With PET-OMAD-S (machine-learned potential), we obtain for Sr2PdPtPb6 (Amm2) (remark: without LO-TO splitting) a highest-frequency Γ mode without LO–TO splitting of 162 cm-1. With GGA-PBEsol, we obtain for BaBiPO6 (P312) (remark: without LO-TO splitting) a highest-frequency Γ mode without LO–TO splitting of 694 cm-1. With PET-OMAD-S (machine-learned potential), we obtain for LaSc2Al3N6 (P3m1) (remark: without LO-TO splitting) a highest-frequency Γ mode without LO–TO splitting of 695 cm-1. Calculations on CaInSCl (R3m) with r²SCAN+rVV10 (remark: without LO-TO splitting) yield a highest-frequency Γ mode without LO–TO splitting of 269 cm-1. With GGA-PBEsol, we obtain for Li2AlInSe4 (I-4) (remark: without LO-TO splitting) a highest-frequency Γ mode without LO–TO splitting of 361 cm-1. With PET-OMat-S (machine-learned potential), we obtain for MgCdSn2SbAs3 (Cm) (remark: without LO-TO splitting) a highest-frequency Γ mode without LO–TO splitting of 279 cm-1. With Stillinger-Weber (force field), we obtain for Hg5S4Se (Cm) (remark: without LO-TO splitting) a highest-frequency Γ mode without LO–TO splitting of 347 cm-1. Calculations on Zr2PbGeS6Se2 (Cm) ((100) biaxial strain, ε = -0.5%) with r²SCAN+D3(BJ) (remark: without LO-TO splitting) yield a highest-frequency Γ mode without LO–TO splitting of 532 cm-1. With r²SCAN, we obtain for Rb2KTlI4 (P2/m) (under uniaxial strain of +2.4% in the [100] direction) (remark: without LO-TO splitting) a highest-frequency Γ mode without LO–TO splitting of 108 cm-1. With r²SCAN, we obtain for K2MgPbTe4 (I-42m) (remark: without LO-TO splitting) a highest-frequency Γ mode without LO–TO splitting of 241 cm-1. Calculations on Nb2MnRu (Fm-3m) with HSE12 (remark: without LO-TO splitting) yield a highest-frequency Γ mode without LO–TO splitting of 265 cm-1. Calculations on MoPt2 (I4/mmm) with r²SCAN (remark: without LO-TO splitting) yield a highest-frequency Γ mode without LO–TO splitting of 170 cm-1. With HSE, we obtain for Cs3RbAg2Bi2 (Pm) (remark: without LO-TO splitting) a highest-frequency Γ mode without LO–TO splitting of 159 cm-1. Calculations on WV3C4 (P-6m2) with GGA-PBEsol (remark: without LO-TO splitting) yield a highest-frequency Γ mode without LO–TO splitting of 661 cm-1. Calculations on BeLiAgGeS4 (I-4) with CAM-B3LYP+SOC (remark: without LO-TO splitting) yield a highest-frequency Γ mode without LO–TO splitting of 552 cm-1. With r²SCAN, we obtain for AlCu3 (Pmmm) (remark: without LO-TO splitting) a highest-frequency Γ mode without LO–TO splitting of 303 cm-1.